Simulation summary

We ran optB88-vdW//rev-vdW-DF2 on RhCl(PF3)2* + H* → Rh(PF3)2* + HCl* on Rh(211) (remark: the same calculation in rev-vdW-DF2 missed its lab check; a bond is so stretched that an adsorbate may be little more than its pieces; freeing the products takes more than this barrier; the barrier may be far too high, as the path may not begin at the reactant's lowest pose; probably too high; only an estimate, as no saddle converged; a reactant or product has no intact minimum) and found that its reaction barrier referenced to the separately adsorbed reactants is 1.19 eV.

We ran B2GP-PLYP-D3(BJ)//ωB97X-D3(BJ) on the SiF2Br⁺ + F + 2e⁻ channel in electron ionization of gaseous SiF3Br (remark: not checked against measurements) and found that its reaction threshold energy from thermochemistry at 0 K is 15.12 eV.

When H on O's site in HfO2 (space group P42/nmc) is calculated with HSE06 (remark: this charge state isn't settled), the minimum H–Hf interatomic distance in charge state -5 is 1.92 angstrom and the off-center displacement of H (charge state -5) is 1.24 angstrom.

When gallium mononitride (space group No. 186) (wurtzite, (10-11)[-12-10] shear, all other stress components relaxed) is calculated with r²SCAN, the strain along the plane normal under 1.4% shear is 0.0 %, the strain along the plane normal under 3.5% shear is 0.0 %, the strain along the plane normal under 7% shear is 0.1 %, the strain along the plane normal under 10.5% shear is 0.2 %, the strain along the plane normal under 14% shear is 0.4 % and the strain along the plane normal under 17.5% shear is 0.6 %.

When the reaction CH2OH* → HCHO* + H* on Al/Rh-terminated RhAl(110) is calculated with r2SCAN+rVV10//rev-vdW-DF2 (remark: the same calculation in rev-vdW-DF2 missed its lab check), the forward activation barrier from the adsorbed reactant is 0.53 eV.

When Sr2Pb3 intermetallic (space group No. 127) (cell and coordinates from the r²SCAN meta-GGA) is calculated with r2SCAN + Boltzmann transport with a constant mean free path (remark: this method missed its lab check), the ordinary Hall coefficient for B ∥ a and ω_cτ ≪ 1 at 295 K (R_H < 0 for electrons) is 1.23 ×10⁻¹⁰ m³/C, the ordinary part of the weak-field Hall coefficient at 295 K for H//c (R_H < 0 if electron-like) is 10.2 ×10⁻¹⁰ m³/C and the ordinary ⟨R_H⟩ (295 K, B → 0, orientation average) is 4.23 ×10⁻¹⁰ m³/C.

When ZnO in the wurtzite structure with 4.17% of its O atoms removed without charge compensation (variable-cell relaxation to zero stress, Zn48O46 supercell, single-domain state) is calculated with HSE06 (remark: not checked against measurements), the elastic stiffness coefficient c11 (Voigt notation) is 200 GPa, the elastic stiffness coefficient c12 (Voigt notation) is 108 GPa, the elastic stiffness coefficient c13 (Voigt notation) is 91 GPa, the elastic stiffness coefficient c33 (Voigt notation) is 199 GPa and the elastic stiffness coefficient c44 (Voigt notation) is 43 GPa.

We ran HISS + one-dimensional multiphonon theory with HSE06 coupling on the Ti-vacancy pair (Ti_Si–V_C) in 4H-carborundum (on a hexagonal C lattice site and a quasi-cubic Si lattice site, total spin moment 1 μB in the -1 charge state and 0 μB in the -2 charge state) (remark: depends on where the coupling is taken; such values missed their lab check badly, and real capture can be far faster) and found that its electron-capture cross section of the -1 charge state at room temperature, direct multiphonon process is 2.3e-19 cm².

We ran r²SCAN on the Si-Si pair (Si_Al–Si_Al) in α-aluminum(III) oxide (net charge -2 e) (remark: leaves out electrons in basins with no nucleus) and found that its mean Bader charge per atom for 3 O atoms lying 1.8 Å from the defect center is -1.66 e, its mean Bader charge per atom for 3 O atoms lying 2.4 Å from the defect center is -1.69 e, its net atomic charge from Bader analysis for one Al atom 3.2 Å from the center of the defect is 2.51 e, its mean Bader charge per atom for 3 O atoms lying 3.4 Å from the defect center is -1.64 e, its mean Bader charge per atom for 3 O atoms lying 4.2 Å from the defect center is -1.69 e and its net atomic charge from Bader analysis for one Al atom 4.2 Å from the center of the defect is 2.47 e.

When a freestanding (100)-oriented cubic fluorite CeO2 (Fm-3m) film 7 cation layers thick (unpassivated) is calculated with r2SCAN+rVV10 (remark: not checked against measurements; the k-mesh can miss a band edge), the χ (bulk CBM, two-surface average) is 5.38 eV.

We ran r2SCAN+rVV10//rev-vdW-DF2 on an adlayer of Cp on N-terminated ε-TaN(10-11) (lateral cell area: 1.96 nm²) (remark: not checked against measurements) and found that its adsorbate formation energy averaged over the layer, 3.6 nm⁻², with chemical potentials set by CH4(g) and H2(g) is 4.51 eV.

We ran r2SCAN on r2SCAN+rVV10 geometries on one He atom in hydrogenated amorphous silicon carbonitride (SiCN:H) with 39% H (modelled as Si36N22C28H54) (at one cell's lowest site, centred 2.29 Å from the nearest atom of the undisturbed glass, closest contact He to H 2.30 Å) (remark: not checked against measurements; the glass is a bond-switching model) and found that its energy of solution from the gas phase (negative if energetically favourable) is 0.01 eV.

When the reaction Hf(NMe2)4 → Hf(NMe2)3* + NMe2* (with further changes of bonds; Hf(NMe2)4 = tetrakis(dimethylamido)hafnium) on (0001)-oriented wurtzite ZnO with a hydroxyl-terminated surface carrying 5.6 bridged OH groups/nm² (1.08 nm² supercell, gas pressure 10 Pa) is calculated with transition-state theory on HSE06-D3(BJ)//r2SCAN+rVV10 (remark: r2SCAN+rVV10 missed its lab check on sticking probabilities; crowded by its periodic images; the polar slab has an unscreened field; the saddle may be that of another motion; with estimated vibrations), the log10 of the reactive sticking coefficient at 250 °C is 0.0.

We ran r²SCAN on Sc:ZrO2 in the antipolar Pbca phase, 6.25 cation% Sc, with compensating V_O on 1.56% of O sites (Zr30Sc2O63 SQS supercell, one configuration, matched to the polar phase's (111) plane at +3% biaxial strain, own lowest-energy orientation) (remark: not checked against measurements) and found that its theoretical bandgap (counting any defect levels) is 4.09 eV.

We ran harmonic transition-state theory on r2SCAN+rVV10//rev-vdW-DF2 on the reaction TaF2* → TaF* + F* on Al-terminated Al3Ta(110) (remark: the same calculation in rev-vdW-DF2 missed its lab check on barriers; DFT didn't follow the whole path) and found that its log10 of the forward rate constant in s⁻¹ at 200 °C is 4.1, its log10 of the forward rate constant in s⁻¹ at 300 °C is 5.6, its log10 of the forward rate constant in s⁻¹ at 400 °C is 6.6 and its log10 of the reverse rate constant in s⁻¹ at 300 °C, per site at unit coverages is 7.9.

When the splitting of surface-bound SiI into adsorbed iodine and silicon atoms on Cu(111) is calculated with rev-vdW-DF2 (remark: the saddle is mainly another motion than the bond's breaking), the r(Si···I) of the scissile bond in the transition structure is 2.54 angstrom, the ν_imag of the transition state (magnitude, slab frozen) is 30 cm-1, the net charge on the adsorbate at the saddle point (Bader partitioning) is 0.14 e and the ΔE_ZPE‡ for the forward reaction is -0.01 eV.

We ran PBEsol on rescaled r2SCAN geometries on cleavage through a sheet of Zr on Al sites in the (111) plane of Al (space group Fm-3m) (3.63 Zr per nm² or 1 per 4 primitive cells of the plane, neutral cell, cut between atomic planes 2.30 Å apart) (remark: the same calculation in r2SCAN missed its lab check) and found that its segregation energy per Zr atom from the bulk to the relaxed fracture surface (negative for an embrittler) is 0.34 eV and its change in relaxed work of separation ΔW_sep/W_sep,0 relative to the pure crystal is 10.1 %.

We ran B2GP-PLYP-D3(BJ)//ωB97X-D3(BJ) on the formation of the P(OH)⁺/O⁻ ion pair in electron collisions with free PO(OH) molecules (remark: not checked against measurements) and found that its reaction threshold energy from thermochemistry at 0 K is 14.03 eV.

We ran PBEsol ΔSCF on r2SCAN geometries on an added O atom (bonded to 1 Ti at 1.76 Å and 1 Zr at 2.00 Å with an angle of 135°; 1.8 Å into the monoclinic ZrO2(010) from the electrode's outer plane) at interstitial O (1.8 Å into the monoclinic ZrO2(010) from the electrode's outer plane) in a stack of monoclinic ZrO2(010) slab contacted on both sides by TiN(001), with a surplus of 5.5 O atoms nm⁻² (remark: atoms' shifts narrowly missed their lab check; one small model of the interface; includes a wider rearrangement of the stack; the shift's zero is unsure by a few tenths of an eV) and found that its O 1s XPS chemical shift relative to the average binding energy 3–5.5 Å from the metal electrode in defect-free monoclinic ZrO2(010) is -1.10 eV, its O 1s core-level shift in the initial-state approximation, referenced to the average over sites 3–5.5 Å from the metal in defect-free m-ZrO2(010) is -0.52 eV and its final-state relaxation contribution to the O 1s binding energy shift relative to the average for atoms 3 to 5.5 Å from the metal in pristine monoclinic ZrO2(010) is -0.58 eV.

When the gas-phase dissociative ionization e⁻ + CuCp(CNMe) → CuCp + CNMe⁺ + 2 e⁻ (CNMe: methyl isocyanide) is calculated with B2GP-PLYP-D3(BJ)//ωB97X-D3(BJ) (remark: not checked against measurements), the reaction threshold energy from thermochemistry at 0 K is 13.64 eV.

When aluminum and tantalum co-doped tetragonal-phase HfO2 (P42/nmc), at 3.12% and 3.12% of cation sites, respectively (unstressed, disorder represented by a single Hf30AlTaO64 quasirandom cell) is calculated with r2SCAN+rVV10 (remark: the tetragonal cell is distorted, and is tetragonal only on average; the cell is held, and may deform if free), the effective polar phonon frequency ω_eff is 195 cm-1.

When the etch step (*Si)SiCl3 → *SiCl + SiCl2(g) (SiCl2 leaving; once the site has reacted with 2 Cl2) on Si0.5Ge0.5(100) (2×1) reconstruction with one Cl on each atom of the dimers (A = 1.22 nm² per surface cell) is calculated with r2SCAN+rVV10 (remark: includes the strain of a crowded layer; one random arrangement of the alloy), the ΔE_ZPE for the activation barrier is -0.03 eV and the zero-point correction to the reaction energy to the separated products is -0.05 eV.

We ran PBE0-D3(BJ)/SMD//B3LYP-D4 on the aqueous cleavage of the B-N bond of B(NH2)(OH)-NHB(NH2)2 (a cluster model of boron nitride) by HF2⁻ (microsolvated by 3 extra waters, 1 mol/L etchant, associative route) (remark: this method missed its lab check) and found that its ΔG(isolated reactants → B–N cleavage TS4) at 25 °C is 36.0 kJ mol⁻¹ and its Gibbs free energy of the product complex relative to the separated reactants at 25 °C is -30.7 kJ mol⁻¹.

When an In atom (neighbours O at 2.10, 2.10, 2.11, 2.14 and 2.16 Å; nearest metal Zn at 2.94 Å; 4.99 Å from the defect) at an O vacancy (charge +1; the missing O was bonded to 2 In and 2 Zn; nearest metals In at 2.0 Å, Zn at 2.1 Å, In at 2.5 Å, Zn at 2.6 Å and Zn at 3.4 Å) in amorphous In-Zn-O with In:Zn = 1:5 is calculated with HSE06 on r2SCAN geometries (remark: a learned potential made the glass; it may ionize in a larger cell; this form is never the stable one in HSE06), the atomic s spin population ρ_s in the PAW sphere is 0.005 electrons, the p-electron spin moment of the atom within its PAW sphere is 0.004 electrons and the d-orbital spin population in the atom's PAW sphere is 0.001 electrons.